Simulation summary

Task: estimate the r2SCAN+rVV10 result for Nb$_{2}$HfCN$_{2}$ in P3m1, trigonal (+6.75% shear deformation between [1$\bar{1}$00] and [0001]).
Answer: density of states within about 0.2 eV of the Fermi level 0.385 states/eV per atom

Q: What does GGA-PBEsol give for FeLaPS in P4/nmm, tetragonal?
A: The density of states within about 0.2 eV of the Fermi level is 0.552 states/eV per atom.

Q: What does WC give for ordered CdS$_{0.6}$Se$_{0.4}$ in R$\bar{3}$m, rhombohedral (remark: doubtful)?
A: The density of states within about 0.2 eV of the Fermi level is 0.108 states/eV per atom.

Task: estimate the GGA-PBEsol result for Mo$_{3}$Nb in P2/m, monoclinic.
Answer: density of states within about 0.2 eV of the Fermi level 0.493 states/eV per atom and mean Fermi velocity 7.044 10⁵ m/s

Task: estimate the WC result for ordered W$_{0.5}$Mo$_{0.5}$ in R$\bar{3}$m, rhombohedral (under 6 GPa pressure).
Answer: density of states within about 0.2 eV of the Fermi level 0.750 states/eV per atom and mean Fermi velocity 6.983 10⁵ m/s

Task: estimate the GGA-PBEsol result for Co2AuBi in P21 (at 4 GPa).
Answer: density of states within about 0.2 eV of the Fermi level 1.255 states/eV per atom, spin polarisation near the Fermi level -57.86 % and largest spin moment on one atom 1.591 μB

Q: What does WC give for L10 ZnNi in P4/mmm, tetragonal ((001) in-plane biaxial strain of +3%)?
A: The density of states within about 0.2 eV of the Fermi level is 0.401 states/eV per atom and the mean Fermi velocity is 5.895 10⁵ m/s.

Q: What does GGA-PBEsol give for RuPdSi in P$\bar{6}$2m, hexagonal?
A: The density of states within about 0.2 eV of the Fermi level is 0.931 states/eV per atom, the spin polarisation near the Fermi level is -6.95 % and the largest spin moment on one atom is 0.177 μB.

Q: What does rev-vdW-DF2 give for GeSiCSn in Pmm2, orthorhombic (under 12 GPa pressure)?
A: The density of states within about 0.2 eV of the Fermi level is 0.235 states/eV per atom and the mean Fermi velocity is 9.129 10⁵ m/s.

Task: estimate the GGA-PBEsol result for NbC in P6$_{3}$/mmc, hexagonal.
Answer: density of states within about 0.2 eV of the Fermi level 0.471 states/eV per atom, mean Fermi velocity 4.916 10⁵ m/s and energy relative to the rocksalt structure 97.35 meV/atom

Q: What does GGA-PBEsol give for InAuCoZr$_{2}$ in Cmmm, orthorhombic (remark: doubtful: the k-mesh, or the interpolation on it, may be too coarse)?
A: The density of states within about 0.2 eV of the Fermi level is 0.557 states/eV per atom.

Task: estimate the GGA-PBEsol result for MnZnTe$_{2}$ in P$\bar{3}$m1, trigonal (remark: not the ground state).
Answer: density of states within about 0.2 eV of the Fermi level 0.536 states/eV per atom, mean Fermi velocity 4.147 10⁵ m/s, spin polarisation near the Fermi level -0.21 % and largest spin moment on one atom 3.990 μB

Q: What does GGA-PBE give for W$_{2}$HfN$_{3}$ in P$\bar{3}$m1, trigonal?
A: The density of states within about 0.2 eV of the Fermi level is 0.413 states/eV per atom.

Task: estimate the r2SCAN+rVV10 result for NbN in P6$_{3}$mc, hexagonal.
Answer: density of states within about 0.2 eV of the Fermi level 0.262 states/eV per atom and mean Fermi velocity 3.346 10⁵ m/s

Q: What does PBEsol+D3(BJ) give for LaAg2 in Imma (+3% biaxial strain in the (010) plane, other dimensions held)?
A: The density of states within about 0.2 eV of the Fermi level is 0.894 states/eV per atom.

Q: What does PBE+D3(BJ)+U give for SnZnCu$_{2}$O$_{4}$ in P4mm, tetragonal?
A: The density of states within about 0.2 eV of the Fermi level is 0.276 states/eV per atom.

Task: estimate the r²SCAN result for Ag5AuSn2 in Amm2.
Answer: density of states within about 0.2 eV of the Fermi level 0.253 states/eV per atom

Q: What does GGA-PBE give for Hf$_{2}$Ta in Fd$\bar{3}$m, cubic?
A: The density of states within about 0.2 eV of the Fermi level is 2.134 states/eV per atom.

Q: What does r²SCAN give for TiNb2N3 in P-3m1 (on the lattice of HfNb2N3)?
A: The density of states within about 0.2 eV of the Fermi level is 0.483 states/eV per atom.

Q: What does AM05 give for ordered Zr$_{0.2}$Ti$_{0.8}$N in I4/m, tetragonal (+2.4% [100] uniaxial strain)?
A: The density of states within about 0.2 eV of the Fermi level is 0.418 states/eV per atom, the energy relative to the unstrained cell is 8.534 meV/atom and the uniaxial stress, positive in tension is 11.21 GPa.

Task: estimate the LDA result for RuHfBa$_{2}$O$_{6}$ in P4/mmm, tetragonal (biaxially strained by +1.6% in the (001) plane, cell otherwise fixed) (remark: not the ground state).
Answer: density of states within about 0.2 eV of the Fermi level 0.520 states/eV per atom and largest spin moment on one atom 0.001 μB

Task: estimate the LDA result for PbCrO$_{4}$ in Cmmm, orthorhombic ((001) in-plane biaxial strain of +1%).
Answer: density of states within about 0.2 eV of the Fermi level 0.394 states/eV per atom, spin polarisation near the Fermi level 91.51 % and largest spin moment on one atom 1.854 μB

Task: estimate the LDA result for Ta in Fm$\bar{3}$m, cubic.
Answer: density of states within about 0.2 eV of the Fermi level 1.164 states/eV per atom and mean Fermi velocity 6.057 10⁵ m/s

Task: estimate the rev-vdW-DF2 result for MoTaO$_{4}$ in Pm, monoclinic.
Answer: density of states within about 0.2 eV of the Fermi level 0.310 states/eV per atom